* AgCuCl6 (space group R-3, rhombohedral), 1.5 GPa: DFT-r2SCAN near-Fermi-level density of states (DOS, window half-width ≈ 0.2 eV) 0.781 states/eV per atom
* Cd6LaSc (space group P4/mmm, tetragonal): DFT-r2SCAN near-Fermi-level density of states (DOS, window half-width ≈ 0.2 eV) 0.374 states/eV per atom
* indium monoselenide (InSe) (space group I4/mmm, tetragonal): DFT (LDA) near-Fermi-level density of states (DOS, window half-width ≈ 0.2 eV) 0.168 states/eV per atom, mean Fermi velocity ⟨v_F⟩ 5.350 10⁵ m/s
* dihafnium sulfide (Hf2S) (space group P6_3/mmc, hexagonal): WC (remark: doubtful) near-Fermi-level density of states (DOS, window half-width ≈ 0.2 eV) 0.509 states/eV per atom
* LiPrS2 (space group R-3m, rhombohedral): TM (remark: doubtful: the cells may be in different spin or electronic states, so their differences needn't come from the stated change) near-Fermi-level density of states (DOS, window half-width ≈ 0.2 eV) 1.341 states/eV per atom, mean Fermi velocity ⟨v_F⟩ 0.730 10⁵ m/s
* BaAuAg (space group C2/m, monoclinic), uniaxial strain ε = -1.5% along [100]: DFT-PBEsol near-Fermi-level density of states (DOS, window half-width ≈ 0.2 eV) 0.400 states/eV per atom, strain energy per atom 0.845 meV/atom, axial stress under uniaxial loading (tensile positive) -0.694 GPa
* epsilon-tricobalt nitride, treated as non-magnetic: WC near-Fermi-level density of states (DOS, window half-width ≈ 0.2 eV) 1.676 states/eV per atom
* Ti2VPtN (space group P4/mmm, tetragonal), under biaxial strain of -1.5% in the (110) plane, other dimensions fixed: SCAN near-Fermi-level density of states (DOS, window half-width ≈ 0.2 eV) 0.518 states/eV per atom
* TiTaFeIr (space group F-43m): r²SCAN+rVV10 near-Fermi-level density of states (DOS, window half-width ≈ 0.2 eV) 0.610 states/eV per atom, mean Fermi velocity ⟨v_F⟩ 3.549 10⁵ m/s, spin polarization near E_F 46.65 %, maximum local spin moment 2.054 Bohr magnetons
* CaPd2Sn2 (space group I4/mmm, tetragonal): DFT-r2SCAN near-Fermi-level density of states (DOS, window half-width ≈ 0.2 eV) 0.475 states/eV per atom
* Sc4ZrAu (space group P4/mmm, tetragonal): rev-vdW-DF2 near-Fermi-level density of states (DOS, window half-width ≈ 0.2 eV) 1.518 states/eV per atom
* HgSb2 (space group P-3m1): DFT-HSE06 near-Fermi-level density of states (DOS, window half-width ≈ 0.2 eV) 0.271 states/eV per atom, mean Fermi velocity ⟨v_F⟩ 8.967 10⁵ m/s
* WGe2 (space group I4/mmm), +3.6% biaxial strain in the (001) plane: DFT-PBEsol near-Fermi-level density of states (DOS, window half-width ≈ 0.2 eV) 0.255 states/eV per atom, mean Fermi velocity ⟨v_F⟩ 4.016 10⁵ m/s, strain energy per atom 47.12 meV/atom, average in-plane stress (tensile positive) 13.23 GPa
* Ta3Pt4 (space group I4/mmm, tetragonal): DFT-PBEsol near-Fermi-level density of states (DOS, window half-width ≈ 0.2 eV) 0.499 states/eV per atom
* TaPd8 (space group I4/mmm, tetragonal): DFT-PBEsol near-Fermi-level density of states (DOS, window half-width ≈ 0.2 eV) 0.788 states/eV per atom, VRH shear modulus G 76.28 GPa, E_Hill 204.7 GPa, elastic tensor component C11 343.8 GPa, elastic tensor component C12 119.8 GPa, elastic tensor component C13 185.1 GPa
* HfRuGe (space group P-6m2, hexagonal): DFT-PBEsol near-Fermi-level density of states (DOS, window half-width ≈ 0.2 eV) 0.659 states/eV per atom, mean Fermi velocity ⟨v_F⟩ 4.595 10⁵ m/s, VRH shear modulus G 55.50 GPa, E_Hill 151.7 GPa, elastic tensor component C11 313.6 GPa, elastic tensor component C12 231.3 GPa
* CoPtAgCu (space group Pmm2, orthorhombic), constrained to the CoNiAgCu lattice: r²SCAN+rVV10 near-Fermi-level density of states (DOS, window half-width ≈ 0.2 eV) 0.482 states/eV per atom, mean Fermi velocity ⟨v_F⟩ 5.072 10⁵ m/s, spin polarization near E_F -35.94 %, maximum local spin moment 2.013 Bohr magnetons
* Ru3CoAl4 (space group I4/mmm): DFT-HSE06 near-Fermi-level density of states (DOS, window half-width ≈ 0.2 eV) 0.380 states/eV per atom
* Ti2GaN (space group R-3m): PBEsol+SOC near-Fermi-level density of states (DOS, window half-width ≈ 0.2 eV) 0.436 states/eV per atom
* NiCu4Al2 (space group I4mm): DFT-HSE06 (remark: doubtful: the cells may differ in a second way, such as a distortion that only some of them made, so their differences needn't come from the stated change) near-Fermi-level density of states (DOS, window half-width ≈ 0.2 eV) 0.279 states/eV per atom
* ZrMoCN (space group R3m), at 6 GPa: DFT-PBEsol near-Fermi-level density of states (DOS, window half-width ≈ 0.2 eV) 0.354 states/eV per atom, mean Fermi velocity ⟨v_F⟩ 5.222 10⁵ m/s
* ScTiPd6 (space group P4/mmm, tetragonal), biaxial ε_∥ = +2%, (001) plane: HSEsol (remark: doubtful) near-Fermi-level density of states (DOS, window half-width ≈ 0.2 eV) 0.206 states/eV per atom
* CaPt2GaSi (space group P4/nmm, tetragonal): DFT-PBEsol near-Fermi-level density of states (DOS, window half-width ≈ 0.2 eV) 0.558 states/eV per atom
* B2 MgLa (space group Pm-3m, cubic): DFT-r2SCAN near-Fermi-level density of states (DOS, window half-width ≈ 0.2 eV) 1.017 states/eV per atom, mean Fermi velocity ⟨v_F⟩ 3.465 10⁵ m/s, VRH shear modulus G 20.48 GPa, E_Hill 51.22 GPa, elastic tensor component C11 45.14 GPa, elastic tensor component C12 28.76 GPa